First-principles data

the aqueous cleavage of the Si-O bond of SiH2(GeH3)-OH (a cluster model of SiGe) by F⁻ (3 further explicit waters, etchant at 1 mol/L, associative path) was studied in ωB97M-V/SMD//B3LYP-D4 (remark: this method missed its lab check; no saddle was found, so a constrained structure stands in for it), where its electronic energy of the first transition state relative to the separated reactants (Si-F forms) equals -16.8 kJ/mol and its electronic energy of the second transition state relative to the separated reactants (Si-O breaks and H transfer) equals 28.7 kJ/mol.
Within ωB97M-V/SMD//B3LYP-D4, the oxidation of the In–As bond in In(OH)2(H2O)-AsH2 (a cluster model of InAs) by aqueous H2O2 in the presence of H3O⁺ (3 more explicit waters, c(etchant) = 1 mol/L, etchant preassembled, oxidation in multiple steps) (remark: this method missed its lab check; probably too high, as this functional overestimates saddles with a long O-O bond; includes the metal's uptake of water; the metal may hold too few waters) is found to have an electronic energy of the first transition state relative to the separated reactants (As-O forms and O-O breaks) of 5.3 kJ/mol.
the oxidation of the Ge–Ge bond in the Ge model cluster GeH(GeH3)(OH)-GeH3 by aqueous H2SO5 (3 more explicit waters, c(etchant) = 1 mol/L, etchant preassembled, oxidation in multiple steps) was studied in ωB97M-V/SMD//B3LYP-D4 (remark: this method missed its lab check; no saddle was found, so a constrained structure stands in for it), where its electronic energy of the first transition state relative to the separated reactants (Ge-O forms) equals -28.2 kJ/mol.
aqueous Si-Ge scission with OH⁻ as the etching species (SiF3-Ge(SiH3)3 cluster for SiGe) (associative pathway, 3 additional explicit waters, etchant concentration 1 mol/L) was studied in ωB97M-V/SMD//B3LYP-D4 (remark: this method missed its lab check; no saddle was found, so a constrained structure stands in for it), where its electronic energy of the first transition state relative to the separated reactants (Si-O forms and H transfer) equals -27.8 kJ/mol.
Within ωB97M-V/SMD//B3LYP-D4, the aqueous cleavage of the Si-Si bond of SiF3-SiH2PH2 (a cluster model of phosphorus-doped silicon) by F⁻ (associative pathway, 3 additional explicit waters, etchant concentration 1 mol/L) (remark: this method missed its lab check; no saddle was found, so a constrained structure stands in for it) is found to have an electronic energy of the first transition state relative to the separated reactants (Si-F forms) of -31.1 kJ/mol.